First-principles data

Formula	Symmetry	System	Functional	Result
MgZn3S2Se2	No. 156	(11-20) face, 10.0 Å film	HSE06@PBE	theoretical lowest direct bandgap 3.133 eV
Ge7Si5	No. 8	neutral missing Si atom (site 4 of 5), 36-atom cell, Ge-rich	PET-OMat-S (machine-learned potential)	ΔE_f 2.56 eV
rock-salt GeC	-	(001) face, 10.9 Å film	r²SCAN	WF 4.59 eV
CdGeP2	R3m	In substituting for Ge, 1 in 7	DFT-LDA	density of electronic states g(E) within roughly 0.4 eV on either side of the Fermi level 0.234 states/eV per atom
monoclinic InGaO3	-	(100) face, 12.7 Å film	GGA-PBEsol	surface energy per unit area 0.50 J m-2
CrB-type BaPb	-	(001) face, 7.2 Å film	GGA-PBEsol	mean nearest-neighbour (NN) spacing 3.318 Å; distance between the top and bottom atomic planes of the slab 4.836 Å; shortest interatomic distance d_min 3.027 Å
ordered Si0.5Ge0.25Sn0.25	No. 156	(11-20) face, 6.1 Å film, hydrogen-capped	DFT-LDA	CBM depth below vacuum 3.39 eV
ordered Ta0.5Nb0.5N	No. 174	-	RPBE	density of electronic states g(E) within roughly 0.4 eV on either side of the Fermi level 0.137 states/eV per atom
HfZr3N4	Pm-3m	-	PET-OMat-S (machine-learned potential)	polycrystalline shear modulus in the Voigt-Reuss-Hill approximation 131.0 GPa; Hill-averaged Young's modulus 333.2 GPa; highest zone-center phonon frequency of the computed cell 474.2 cm⁻¹; energy relative to the composition-weighted average of HfN and ZrN in their Fm-3m forms 0.958 meV atom⁻¹; ν_H 0.272; speed of sound (longitudinal, polycrystalline) 6.899 km s⁻¹
NaSbSSe	No. 160	(11-20) face, 6.1 Å film	GGA-PBE	theoretical E_g 0.73 eV
Sc2Te3	No. 166	nanosheet, 1 layer	HSE	theoretical lowest direct bandgap 1.892 eV
HfNbCN	No. 160	-	DFT-LDA	lattice parameter along the a axis 3.148 Å; c 15.49 Å; mass density 11.15 g/cc; mean nearest-neighbour (NN) spacing 2.217 Å; shortest interatomic distance d_min 2.198 Å